crystal, symmetry, system, observed, functional, remark, calculated largest energy gap near the Fermi level [eV], calculated E_gap (HOMO-LUMO) [eV]
WMo₃S₂Se₆, "P3m1, No. 156", -, -, PBE+D3(BJ), -, 0.592, 0.592
CdZn₃S₃Te, "P3m1, No. 156", -, -, HSE06@PBE, -, 1.001, 1.001
β-silicon carbide, -, "Al_Si center, 1 in every 27 substituted", "undoped SiC (β, sphalerite, F-43m): band gap 2.3 eV (298 K)", PBEsol, "doubtful: the moment doesn't fit the electron count, so bands are partly filled on this k-mesh", 1.169, 0.000
ZFO, "I4₁/amd, No. 141", -, ZnFe2O4 (phase not stated): optical gap 1.9 eV (absorption edge at 653 nm), PBEsol+U, -, 1.422, 1.422
B3 zinc(II) oxide, -, "neutral Vac_O center, 32-atom host supercell", "undoped ZnO (zinc blende, F-43m): band gap 3.27 eV", LDA, -, 1.978, 1.978
aluminium tantalate, "P2/c, No. 13", -, -, PBE0@PBE, -, 6.230, 6.230
ordered Mg₀.₅Zn₀.₅O, "R3̄m, No. 166", "Al_Zn center, 1 in every 8 substituted", "Mg0.5Zn0.5O (alloy): band gap 4.5 eV (film, metastable solid solution)", PBEsol, -, 2.115, 0.000
GaAlPAs, "R3m, No. 160", -, -, LDA, -, 1.190, 1.190